Task: estimate the r2SCAN meta-GGA result for a Ga atom (bonded to 4 O at 1.83 to 1.90 Å) (the lower in coupling of 2 such) in low-density a-InGaZnO4 model with ρ = 5.53 g·cm⁻³ (quenched sample no. 5, free of defects) (remark: such values missed their lab check; a learned potential made the glass).
Answer: quadrupole coupling C_Q of ⁷¹Ga -15.5 MHz and field-gradient asymmetry η 0.63